Calculated properties

α-Al2O3 (space group R-3c), La on Al's site next to a vacancy of O, charge +1, spin 1/2, about C1 symmetry, nucleus: O with 4 Al at 1.92 to 2.00 Å, 4.25 Å from the atom with the most spin / r²SCAN on HSE06 geometries (remark: in a test radical the isotropic part was over 25% off the all-electron value) / isotropic hyperfine parameter a for ¹⁷O -19.2 MHz / ¹⁷O dipolar hyperfine coupling T (A∥ = a_iso + 2T) -2.97 MHz
monoclinic ZrO2 (space group P21/c), Pt on Zr's site, charge -1, spin 1/2, about C1 symmetry, nucleus: O with 1 Pt at 2.12 Å and 3 Zr at 2.16 to 2.31 Å, 2.12 Å from the atom with the most spin / DD-PBE0 on HSE06 geometries (remark: this charge is never the stable one) / isotropic hyperfine parameter a for ¹⁷O -7.77 MHz / ¹⁷O dipolar hyperfine coupling T (A∥ = a_iso + 2T) -2.43 MHz / CQ(¹⁷O) -4.03 MHz / atomic spin population (Voronoi partitioning) 0.011 electrons
rutile germanium dioxide (space group P42/mnm), Ag replacing Ge, charge 0, spin 1/2, about D2h symmetry, nucleus: O with 2 Ge at 1.82 Å and 1 Ag at 2.05 Å, 2.05 Å from the atom with the most spin, mean of 2 alike / r²SCAN on HSE06 geometries (remark: in a test radical the isotropic part was over 25% off the all-electron value) / isotropic hyperfine parameter a for ¹⁷O -119 MHz / ¹⁷O dipolar hyperfine coupling T (A∥ = a_iso + 2T) -29.1 MHz
zircon-type ZrSiO4, pair made of a vacancy on the O sublattice and P replacing Si, charge 0, spin 1/2, about Cs symmetry, nucleus: O with 1 Si at 1.63 Å and 2 Zr at 2.12 to 2.28 Å, 5.77 Å from the atom with the most spin / PBEsol on HSE06 geometries / isotropic hyperfine parameter a for ¹⁷O -15.0 MHz / ¹⁷O dipolar hyperfine coupling T (A∥ = a_iso + 2T) -0.88 MHz / CQ(¹⁷O) -2.67 MHz / atomic spin population (Voronoi partitioning) 0.009 electrons
cubic yttrium oxide, pair made of Ge replacing Y and Al replacing Y, charge 0, spin 1/2, on the Y site with 6 O at a mean 2.28 Å and the Y site with 6 O at a mean 2.28 Å, about C1 symmetry, nucleus: O with 3 Y at 2.16 to 2.23 Å, 2.63 Å from the atom with the most spin / PBEsol on HSE06 geometries (remark: this charge is never the stable one) / isotropic hyperfine parameter a for ¹⁷O -34.8 MHz / ¹⁷O dipolar hyperfine coupling T (A∥ = a_iso + 2T) -9.45 MHz / CQ(¹⁷O) -2.04 MHz / atomic spin population (Voronoi partitioning) 0.078 electrons
monoclinic hafnium oxide, pair made of Zr replacing Hf and Y replacing Hf, charge +1, spin 1, about C1 symmetry, nucleus: O with 3 Hf at 2.08 to 2.36 Å and 1 O at 2.27 Å, 2.67 Å from the atom with the most spin / PBEsol on HSE06 geometries / isotropic hyperfine parameter a for ¹⁷O -21.5 MHz / ¹⁷O dipolar hyperfine coupling T (A∥ = a_iso + 2T) -25.5 MHz / CQ(¹⁷O) -5.16 MHz / atomic spin population (Voronoi partitioning) 0.470 electrons
low quartz (silica), Re replacing Si, charge 0, spin 1/2, about C2 symmetry, nucleus: O with 1 Si at 1.62 Å and 1 Re at 1.89 Å, 1.89 Å from the atom with the most spin, mean of 2 alike / r²SCAN on HSE06 geometries (remark: in a test radical the isotropic part was over 25% off the all-electron value) / isotropic hyperfine parameter a for ¹⁷O -7.18 MHz / ¹⁷O dipolar hyperfine coupling T (A∥ = a_iso + 2T) -12.0 MHz
HZO (space group Pc), pair made of N replacing O and Al replacing Hf, polar orthorhombic phase, Hf and Zr in alternate (001) planes, charge +1, spin 1/2, on the O site with 2 Hf and 1 Zr at a mean 2.11 Å, about C1 symmetry, nucleus: O with 1 N at 1.40 Å, 1 Hf at 2.15 Å and 1 Zr at 2.29 Å, 1.4 Å from the atom with the most spin / DD-PBE0 on HSE06 geometries / isotropic hyperfine parameter a for ¹⁷O -7.33 MHz / ¹⁷O dipolar hyperfine coupling T (A∥ = a_iso + 2T) -19.4 MHz / CQ(¹⁷O) -11.6 MHz / atomic spin population (Voronoi partitioning) 0.102 electrons
zinc oxide, Mn replacing Zn, charge 0, spin 5/2, about C3v symmetry, nucleus: O with 3 Zn at 1.96 to 1.97 Å and 1 Mn at 2.04 Å, 2.04 Å from the atom with the most spin / PBEsol on HSE06 geometries / isotropic hyperfine parameter a for ¹⁷O -7.32 MHz / ¹⁷O dipolar hyperfine coupling T (A∥ = a_iso + 2T) -0.64 MHz / CQ(¹⁷O) 1.29 MHz / atomic spin population (Voronoi partitioning) 0.092 electrons
MgO (space group Fm-3m), Re on Mg's site, charge +2, spin 3/2, about Oh symmetry, nucleus: O with 1 Re at 2.04 Å and 5 Mg at 2.15 to 2.22 Å, 2.04 Å from the atom with the most spin, mean of 6 alike / HSE06 hybrid DFT / isotropic hyperfine parameter a for ¹⁷O -1.96 MHz / ¹⁷O dipolar hyperfine coupling T (A∥ = a_iso + 2T) 3.29 MHz / CQ(¹⁷O) -3.12 MHz / EFG asymmetry (Vxx − Vyy)/Vzz 0.00 / atomic spin population (Voronoi partitioning) 0.116 electrons / s-orbital spin population in the atom's PAW sphere 0.001 electrons
HfSiO4 (space group I41/amd), Sn on Hf's site, charge +1, spin 1/2, about C1 symmetry, nucleus: O with 1 Si at 1.61 Å, 1 Sn at 2.22 Å and 1 Hf at 2.26 Å, 2.52 Å from the atom with the most spin / PBEsol on HSE06 geometries / isotropic hyperfine parameter a for ¹⁷O -1.83 MHz / ¹⁷O dipolar hyperfine coupling T (A∥ = a_iso + 2T) -7.55 MHz / CQ(¹⁷O) 4.23 MHz / atomic spin population (Voronoi partitioning) 0.046 electrons
A-type lanthanum oxide, Ni replacing La, charge -1, spin 1, about C3v symmetry, nucleus: O with 1 Ni at 2.00 Å and 3 La at 2.33 Å, 2.0 Å from the atom with the most spin / DD-PBE0 on HSE06 geometries / isotropic hyperfine parameter a for ¹⁷O -18.0 MHz / ¹⁷O dipolar hyperfine coupling T (A∥ = a_iso + 2T) -6.67 MHz / CQ(¹⁷O) -3.24 MHz / atomic spin population (Voronoi partitioning) 0.072 electrons
beta-Ga2O3 (space group C2/m), C on O's site next to C on O's site, charge +1, spin 1/2, on the O site with 3 Ga at a mean 1.91 Å and the O site with 3 Ga at a mean 1.91 Å, about Ci symmetry, nucleus: O with 3 Ga at 1.81 to 1.95 Å, 3.36 Å from the atom with the most spin, mean of 2 alike / r²SCAN on HSE06 geometries (remark: in a test radical the isotropic part was over 25% off the all-electron value) / isotropic hyperfine parameter a for ¹⁷O -10.3 MHz / ¹⁷O dipolar hyperfine coupling T (A∥ = a_iso + 2T) -3.08 MHz
rutile (titanium dioxide), Cr replacing Ti, charge +1, spin 1/2, about C1 symmetry, nucleus: O with 1 Cr at 1.84 Å and 2 Ti at 2.00 to 2.07 Å, 1.84 Å from the atom with the most spin / PBEsol on HSE06 geometries / isotropic hyperfine parameter a for ¹⁷O 2.97 MHz / ¹⁷O dipolar hyperfine coupling T (A∥ = a_iso + 2T) -8.00 MHz / CQ(¹⁷O) -2.59 MHz / atomic spin population (Voronoi partitioning) 0.014 electrons